Calculated properties

## ordered Cd₀.₂₅Hg₀.₅Zn₀.₂₅S (space group R3m), point defect Al_Zn, substitution level 1/4
hybrid DFT (HSE06) results
calculated widest gap near the Fermi level: 1.029 eV
calculated gap between filled and empty levels: 0.000 eV

## ordered Ga₀.₄Al₀.₆Sb(100) surface (space group I4̄m2), 6.5 Å thick layer
DFT (r2SCAN) results
surface energy: 0.6 J/m²

## Al₃PdSc₃Si₂(101̄0) surface (space group P6̄2m), 5.7 Å thick layer
r²SCAN+D3(BJ) results
work function: 3.5 eV

## ordered Al₀.₇₅Ga₀.₂₅SF (space group P3m1)
HSE06+BSE results
binding energy of the lowest direct exciton: 0.767 eV
energy of the lowest bright exciton: 4.481 eV
refractive index at 589 nm with excitons: 2.052

## AlMn₂ (space group Fmmm)
hybrid DFT (HSE06) results
density of states within about 0.4 eV of the Fermi level: 0.654 states/eV per atom

## Mg2ScZn (space group F-43m), neutral Sc-on-Mg antisite (next to 4 Mg and 4 Zn), 32-atom cell, from the pure elements
hybrid DFT (HSE06) results
remark: doubtful: it includes the strain energy of another functional's geometry
formation energy: -0.2 eV

## TiInAg₃Se₄ (space group P4̄3m)
DFT-PBEsol results
static dielectric constant: 11

## SnGaNi (space group F4̄3m), point defect Snᵢ×, 24-atom supercell
HISS results
density of states within about 0.4 eV of the Fermi level: 0.251 states/eV per atom

## B2 InRh
PBEsol+DMFT results
largest lasting moment of a d shell in the paramagnet: 0.095 μB
largest instantaneous moment of a d shell: 1.143 μB

## MnMg₄STe₄ (space group I4̄)
DFT-PBEsol results
formation energy: -0.7 eV per atom

## Mg₂SiO₄ (magnesium orthosilicate) (space group P3̄m1), point defect Sb_Si, substitution level 1/6
DFT (r2SCAN) results
net spin moment of the cell: 1 μB
largest spin moment on one atom: 0.248 μB

## Ta4VSi (space group Amm2)
PET-OMat-S (machine-learned potential) results
volume: 17 Å³ per atom